{"formula": "non-crystalline Al2O3 carrying 7.2 fluorine atoms per nm² of surface", "case": "surface Al atom (bonded to 6 O; 5.5 Å below the adsorbate-free surface's top heavy atom) beside reacted XeF2 (split into Xe (with no bond to the surface) and 2 × F (on Al)), adsorbed at a surface density of 0.90 × 10¹⁴ per cm²", "xc": "r2SCAN on r2SCAN+rVV10 geometries", "remark": "one small patch, and a learned potential made the glass; the surface is metastable, as it has a lower form; other products may be lower", "net Bader charge of the aluminum atom in the ground state [e]": 2.52, "Al Bader charge (core-hole state, incl. hole charge) [e]": 2.97}